When a free-standing (100) film of 8 cation layers cut from tetragonal (P42/nmc) HfO2 (indexed on a 3.6 × 3.6 × 5.2 Å cell, with 4 H2O taken up on each face per 37 Å² cell) is calculated with r²SCAN+rVV10 (remark: not checked against measurements; it may have no barrier to the lower form; some molecules are loosely bound and turn easily; sensitive to the arrangement of H; only metastable), the mean cation–O bond length for 3-coordinate O on the higher-vacuum-level side is 2.08 Å, the ⟨q<sub>Bader</sub>⟩ of O bound to 3 cations at the higher-E<sub>vac</sub> surface is -1.31 e, the average bond length of OH bonded to 1 cation on the surface with the higher vacuum level is 2.04 Å, the atoms-in-molecules (AIM) charge averaged over OH species bonded to 1 cation on the face with the higher-lying vacuum level is -0.68 e, the mean d(cation–OH) for OH bonded to 3 cations on the face with higher E<sub>vac</sub> is 2.29 Å and the mean net charge per OH from Bader analysis (bound to 3 cations, higher-vacuum-level face) is -0.70 e.

We ran rev-vdW-DF2//r²SCAN+rVV10 on CF2 adsorbed on α-quartz SiO2(0001) with 9.7 geminal silanols per nm² (coverage 0.70 per nm², intact) (remark: the same calculation in r2SCAN+rVV10 missed its lab check; at best metastable, as a reacted form is lower in r2SCAN+rVV10) and found that its adsorbate binding energy E<sub>b</sub> (more negative = stronger binding) is -0.31 eV.

We ran ωB97X-D3(BJ) on the homogeneous gas-phase silylation step MoO<sub>2</sub>I<sub>2</sub> + Si<sub>2</sub>H<sub>6</sub> → MoO<sub>2</sub>(SiH<sub>3</sub>)I + SiH<sub>3</sub>I and found that its r_Si–I (new bond in product 2) is 2.42 Å, its Mayer bond order (MBO) of the newly formed Si–I bond in the second product is 1.14 and its Hirshfeld charge on Si in the second product is 0.28 e.

When an N atom (in N2, which has no bond to the surface; bonded to N; one of 2 alike) of reacted N2O (split into N2 (with no bond to the surface) and O (on Si)) on silicon (100) surface in the 2×1 reconstruction with one chlorine atom bonded to each dimer atom (at a coverage of 0.85/nm²) is calculated with r²SCAN ΔSCF on r²SCAN+rVV10 geometries (remark: not checked against measurements; other products may be lower; less sure, as electrons probably drifted into a level that the hole pulls down; a charge-transfer final state, so the main line may lie higher), the N 1s binding energy shift relative to N bonded to N in gas-phase N<sub>2</sub>O is -1.80 eV and the N 1s binding-energy shift due to final-state effects (relative to N bonded to N in N<sub>2</sub>O gas) is -1.95 eV.

We ran r²SCAN-D4/SMD//B3LYP-D4 on H<sub>2</sub>SO<sub>4</sub> attack on a Sn(OH)<sub>3</sub>-OSn(OH)<sub>3</sub> cluster representing SnO<sub>2</sub> with Sn–O bond rupture in aqueous medium (with 3 extra waters treated explicitly, 1 mol L⁻¹ preassembled etchant, metal first coordinates the incoming group) (remark: this method missed its lab check; includes the metal's uptake of water; the metal may hold too few waters; forms with a further bridge, which can be much lower, were left out) and found that its ΔG<sub>RC</sub> relative to isolated reactants (T = 25 °C) is -109.5 kJ mol⁻¹, its Gibbs free energy of the first transition state (Sn-O bond formation) relative to the separated reactants at 25 °C is -87.6 kJ mol⁻¹, its Gibbs free energy of the first intermediate (bond intact, new non-water ligand on the metal) relative to the separated reactants at 25 °C is -146.4 kJ mol⁻¹, its Gibbs free energy of the second intermediate (bond intact, new non-water ligand on the metal) relative to the separated reactants at 25 °C is -98.1 kJ mol⁻¹, its free energy at 25 °C of the third activated complex (cleavage of the Sn-O bond) with the separated reactants taken as zero is -93.2 kJ mol⁻¹ and its ΔG of the product complex vs. separated reactants (25 °C) is -99.1 kJ mol⁻¹.

We ran LAK on r²SCAN geometries on an O atom (bonded to 2 In and 1 Zn; to 2 In and 2 Zn without the defect; 2.99 Å from the defect) at an O vacancy (charge +2; the missing O was bonded to 1 In and 2 Ga; nearest metals In at 2.3 Å, Ga at 2.5 Å, Zn at 2.9 Å, Ga at 3.1 Å and Ga at 3.5 Å) in amorphous InGaZnO<sub>4</sub> with a low mass density of 5.53 g cm⁻³ (remark: such values missed their lab check; a learned potential made the glass) and found that its C_Q (e²qQ/h) of ¹⁷O is -4.84 MHz.

When the H–vacancy complex (H<sub>i</sub>–V<sub>O</sub>) in sinoite (Si<sub>2</sub>N<sub>2</sub>O) (Cs-symmetric defect, net charge +1) is calculated with DFT-r2SCAN (remark: the H fills the vacancy), the average H–Si bond length over 2 bonds to the defect H is 1.704 Å and the net integrated spin magnetization is 0 μ_B.

When the reaction Ru(tmm)(CO)3 → Ru(tmm)(CO)2* + CO* (Ru(tmm)(CO)3 = tricarbonyl(trimethylenemethane)ruthenium) at a full inhibitor layer of N,N-dimethylaniline (bound by PhNMe2 → C8H10N* + ½ H2; 1.9 per nm²), less one molecule per cell, on bare Ru(0001) (1.57 nm² cell, gas at 10 Pa) is calculated with transition-state theory on rev-vdW-DF2//r²SCAN+rVV10 (remark: not checked against measurements; with estimated vibrations), the log10(k_−1/s⁻¹) for the reverse step at 250 °C is 10.7 and the log10 of the reaction probability per surface collision at 250 °C is 0.0.

We ran r²SCAN+rVV10 on a wurtzite-type AlN(0001) capacitor with N-terminated TiN(111) electrodes at zero bias (8-cation-layer film, NaCl-type TiN coherently strained to it, single domain, atomically abrupt interfaces, polarization pointing from layer 1 to the last layer) (remark: not checked against measurements; an electrode reconstructed) and found that its mean net Bader charge on the cations of cation layer 1 is 2.40 e, its mean net Bader charge on the cations of cation layer 2 is 2.39 e, its mean net Bader charge on the cations of cation layer 3 is 2.40 e, its mean net Bader charge on the cations of cation layer 4 is 2.40 e, its mean net Bader charge on the cations of cation layer 5 is 2.40 e and its mean net Bader charge on the cations of cation layer 6 is 2.40 e.

When gaseous InMe(NMe2)2 (name: bis(dimethylamido)(methyl)indium) is calculated with ωB97M-V//ωB97X-D3(BJ) (remark: not checked against measurements), the vertical ionization potential is 7.45 eV, the IP_ad is 6.96 eV, the AEA is 0.53 eV and the anion vertical electron detachment energy (VEDE) is 1.34 eV.

When epitaxial Os strained to the in-plane lattice of Au(111) (film thickness of 3 monolayers) is calculated with r²SCAN+rVV10, the electron work function is 5.15 eV, the min. distance, first deposited layer to substrate gold atoms is 2.83 Å, the net Bader charge per atom of the first layer is 0.06 e, the abs(m<sub>s</sub>) per atom in the topmost layer, Hirshfeld partitioning is 0.00 μ_B and the d-band center (ε<sub>d</sub>) of the topmost layer relative to E<sub>F</sub> is -1.55 eV.

When MAX-phase Ti<sub>2</sub>AlN (crystal structure from r2SCAN) is calculated with DFT-r2SCAN, the (ρ₀λ)_a, constant mean free path is 13.5 ×10⁻¹⁶ Ω m², the ρλ along the c axis at constant λ is 14.3 ×10⁻¹⁶ Ω m² and the product of bulk resistivity and electron mean free path ρ<sub>0λ</sub> (constant λ, conductivity averaged over directions) is 13.8 ×10⁻¹⁶ Ω m².

When the reaction TiCl4(g) + 3 Al(CH3)3(g) → Al3Ti(s) + 5/2 C2H6(g) + 4 CH3Cl(g) is calculated with optB88-vdW//rev-vdW-DF2 (remark: this method missed its lab check, putting depositions too far uphill), the electronic reaction energy ΔE<sub>r</sub> is 3.06 eV, the Gibbs free energy change at 200 °C for gaseous reactants and products each at 1 bar is 2.82 eV, the Gibbs free energy change at 300 °C for gaseous reactants and products each at 1 bar is 2.72 eV and the Gibbs free energy change at 400 °C for gaseous reactants and products each at 1 bar is 2.63 eV.

We ran r²SCAN+rVV10 on the reaction AcOH* → AcOH at a full inhibitor layer of acetic acid (bound by AcOH + OH* → C2H3O2* + H2O; 3.9 per nm²) on amorphous Ta2O5 with 4.7 OH per nm² (1.27 nm² cell) (remark: this method missed its lab check on layers' densities and losses; an unconfirmed saddle; one patch of a glass that a learned potential made; the saddle may be that of another motion; the slab has a lower form) and found that its activation energy barrier is 0.99 eV.

We ran scalar-relativistic LDA on an isolated pair of neutral F and Sr atoms (lowest electronic state found, head-on collision, by centre-of-mass energy) (remark: not checked against measurements) and found that its closest-approach distance at 1 eV is 1.439 Å, its closest-approach distance at 3 eV is 1.392 Å, its closest-approach distance at 10 eV is 1.272 Å, its closest-approach distance at 30 eV is 1.088 Å, its closest-approach distance at 100 eV is 0.860 Å and its closest-approach distance at 300 eV is 0.659 Å.

When a Zn atom (neighbours O at 1.92, 1.96, 1.99 and 2.04 Å; nearest metal Zn at 2.62 Å; 2.15 Å from the defect) at an O vacancy (charge +1; the missing O was bonded to 1 In and 3 Zn; nearest metals In at 1.9 Å, Zn at 2.2 Å, Zn at 2.5 Å, Zn at 2.5 Å and In at 3.3 Å) in amorphous oxide of In and Zn in the atomic ratio 1:3 is calculated with HSE06 on r²SCAN geometries (remark: not checked against measurements; a learned potential made the glass; it may ionize in a larger cell; the isotropic part lacks core polarization; this form is never the stable one in HSE06), the ⁶⁷Zn isotropic hyperfine parameter A<sub>iso</sub> is 14.3 MHz, the ⁶⁷Zn hyperfine tensor eigenvalue closest to zero is 11.4 MHz, the ⁶⁷Zn hyperfine coupling A<sub>yy</sub> (intermediate-magnitude principal value) is 14.4 MHz and the ⁶⁷Zn hyperfine tensor eigenvalue of greatest magnitude is 17.2 MHz.

We ran RPBE on rescaled r²SCAN geometries on a free-standing 0.94 nm diameter [111] nanowire of Mo in Im-3m, cubic (12-atom repeat unit) (remark: not checked against measurements) and found that its energy per atom relative to the bulk crystal at 0 K is 1.203 eV per atom and its excess energy normalized by the nominal surface area at 0 K is 2.84 J/m^2.

We ran RPBE ΔSCF on r²SCAN+rVV10 geometries on an O atom (bonded to 2 H, and to Ti of the surface) of intact adsorbed H2O on bare TiN(100) (coverage 0.86 per nm²) (remark: not checked against measurements) and found that its ΔE<sub>B</sub>(O 1s) relative to O bound to 2 H in H<sub>2</sub>O(g), with the adsorbate-free work function φ added to the Fermi-referenced E<sub>B</sub> is -3.19 eV.

When Zr-substituted perovskite BaTiO<sub>3</sub> (5 Zr on Ti sites per 8 formula units) (one quasi-random cell, stress-free, space group Amm2, pseudocubic axes a ≤ b ≤ c) is calculated with r²SCAN+rVV10 (remark: not checked against measurements; functionals give different space groups), the unit cell parameter a is 4.099 Å, the b lattice parameter is 4.146 Å, the lattice constant c is 4.146 Å, the volume per f.u. is 70.47 Å^3, the ⟨B–X–B⟩ angle (B = octahedral cation, X = bridging anion) is 176.2 ° and the greatest deviation of any interaxial angle from 90° is 0.1 °.

When P at the N position in wurtzite AlN (charge +1, spin 1/2, about C3v symmetry, nucleus: Al with 3 N at 1.85 to 1.88 Å and 1 P at 2.22 Å, 2.22 Å from the atom with the most spin, mean of 3 alike) is calculated with DFT-HSE06, the ²⁷Al nuclear quadrupole coupling constant (NQCC) is 6.34 MHz, the asymmetry of the EFG tensor is 0.64, the spin-up minus spin-down electron count in the atom's Voronoi cell is 0.009 electrons, the atomic s spin population ρ<sub>s</sub> (PAW sphere) is -0.001 electrons and the d-projected spin magnetization within the atom's PAW sphere is 0.003 electrons.

When As on Re's site at the I2 stacking fault on (0001) in Re in P63/mmc is calculated with RPBE on r²SCAN geometries (remark: not checked against measurements; the reference site may not be converged), the segregation energy at the site closest to the fault plane (negative = bound) is 0.260 eV and the segregation energy at the lowest-energy site near the fault (negative = bound) is -0.013 eV.

We ran scalar-relativistic r²SCAN on a neutral Mg atom interacting with a neutral Ru atom in vacuum (head-on impact, CM-frame energies, lowest electronic state obtained) (remark: not checked against measurements) and found that its closest-approach distance at 1000 eV is 0.504 Å and its closest-approach distance at 3000 eV is 0.3346 Å.

We ran HSE06 ΔSCF on an added C atom (bonded to 1 C at 1.36 Å and 2 Si at 1.78 Å; 6.1 Å into the 4H-SiC from the interface at the C face (000-1) of 4H-SiC) at interstitial C (charge 0; spin moment 2 μB; 6.1 Å into the 4H-SiC from the interface at the C face (000-1) of 4H-SiC) in a stack of SiO2 on the polar faces of 4H-SiC (remark: atoms' shifts narrowly missed their lab check; one small model of the interface; the mean of any spin-split line) and found that its C 1s core-level shift relative to the mean binding energy inside defect-free 4H-SiC is -0.34 eV.

We ran PW6B95-D3(BJ)//ωB97X-D3(BJ) on the gas-phase insertion TiCpCl3 + SiCl2 → Ti(SiCl3)CpCl2 (remark: the same calculation in ωB97M-V missed its lab check on transition metals' reaction enthalpies) and found that its 298 K reaction enthalpy is -118.1 kJ mol⁻¹.

When Zr on Mg's site in MgZn7Se8 in F-43m (an ordered alloy) is calculated with r²SCAN with HSE06 band edges (remark: less sure for a partly filled d or f shell; the host's gap may be too narrow), the transition level ε(2+/+) measured from the VBM is 1.50 eV, the transition level ε(2+/+) measured down from the CBM is 0.99 eV, the transition level ε(+/0) measured from the VBM is 2.32 eV and the transition level ε(+/0) measured down from the CBM is 0.18 eV.

When a freestanding (001)-oriented HfO<sub>2</sub> thin film 6 cation layers thick, cut from the ferroelectric orthorhombic Pca2_1 phase (polar axis along c, 1×2 cell of 52 Å² with 2 In on Hf sites in the middle layers, 1 O vacancy, and 2 each of OH⁻ added on the positive face and H⁺ on the negative face) is calculated with r²SCAN+rVV10 (remark: not checked against measurements; sensitive to the arrangement of H; its sign can depend on which middle layer the dopants took), the change in the vacuum level difference across the slab relative to the undoped slab (positively polarised face minus negatively polarised face) is -1.45 eV.

When an O vacancy in amorphous In-Ga-Zn oxide (In:Ga:Zn = 5:1:6) (162-atom sample no. 2) is calculated with DFT-r2SCAN (remark: a learned potential made the glass; not checked against measurements), the mean energy over all O sites relative to the most stable form found, charge +2, each only locally relaxed is 1.42 eV and the SD of the energy distribution over all O sites, charge +2, each site only locally relaxed is 0.60 eV.

When the jump of one host Os atom into a neighboring Os vacancy in OsSi in Pm-3m, cubic (jump vector (1, 0, 0) in fractional coordinates, jump length 2.94 Å) is calculated with LAK + a wind-force scattering model (remark: the same calculation in r2SCAN missed its lab check; the scattering model may not suit this case; its sign is often wrong in transition metals), the electron-wind coefficient K = Z*<sub>wind</sub> ρ for current along the jump (negative for a push along the electron flow) is -637 μΩ-cm.

When non-polar orthorhombic (Pbcn) HfO2 with Zr on 50% of the cation sites, with the dopants filling adjacent cation planes in turn, normal to the polar phase's a axis (unstrained Hf<sub>16</sub>Zr<sub>16</sub>O<sub>64</sub> supercell) is calculated with r²SCAN+rVV10, the pseudocubic short-axis length is 4.950 Å, the intermediate pseudocubic lattice parameter is 5.205 Å and the longest edge of the pseudocubic cell is 5.696 Å.

We ran ωB97M-V/SMD//B3LYP-D4 on the aqueous cleavage of the Si-N bond of Si(NH2)2F-NHSiH3 (a cluster model of silicon nitride) by HF2⁻ (1 further explicit water, etchant at 1 mol/L, associative path) (remark: this method missed its lab check; in ωB97M-V/SMD it lies below a neighboring minimum, so is no barrier from that side; with so few waters the separated reactants lie too high, so the etchant seems too reactive) and found that its ΔG(TS2, 2 H transfers) vs. separated reactants at 25 °C is 16.7 kJ mol⁻¹, its G<sub>rel</sub> of the 4th TS (H transfer, 25 °C, zero at separated reactants) is 19.2 kJ mol⁻¹ and its G(TS6, Si-N breaking) − G(separated reactants) at 25 °C is 22.6 kJ mol⁻¹.

When a Cr atom (in C5CrO5; bonded to 5 C and O) of reacted Cr(CO)6 (split into C5CrO5 (on Al and Ni) and CO (on Ni)) on NiAl(110) (clean surface) (at a coverage of 1.08/nm²) is calculated with r²SCAN on r²SCAN+rVV10 geometries (remark: other products may be lower), the Bader charge on Cr in the ground state is 1.23 e, the final-state Bader charge of Cr, including the core-hole charge is 1.00 e and the increase in the adsorbate's Bader electron population with the core hole (an overestimate of the charge transfer) is 0.86.

When La<sub>5</sub>Pb<sub>3</sub>As in P6<sub>3</sub>/mcm, hexagonal (crystal structure from r2SCAN) is calculated with LAK + Boltzmann transport with a constant mean free path (remark: not checked against measurements; its Fermi surface is small, so slight doping could change this greatly), the Δρ<sub>⊥</sub>/ρ<sub>0</sub> (orbital, averaged over three axes, Bλ = 100 T·nm) is 8.3 %, the Δρ<sub>⊥</sub>/ρ<sub>0</sub> (orbital, averaged over three axes, Bλ = 1000 T·nm) is 230 %, the ordinary (orbital) longitudinal magnetoresistance averaged over three axes at a field–mean-free-path product of 100 T nm is 2.7 % and the ordinary (orbital) longitudinal magnetoresistance averaged over three axes at a field–mean-free-path product of 1000 T nm is 22 %.